AlZnCuBa [R3m, no. 160] was studied in HSE06, where its electronic density of states near the Fermi level (within about 0.4 eV) equals 0.449 states/eV per atom.
the (311) alpha′-InAg₃ surface [Pm3̄m, no. 221] (3.7-Å-thick slab) was studied in WC (remark: doubtful: it includes the strain energy of another functional's geometry), where its surface energy γ equals 1.1 J/m2.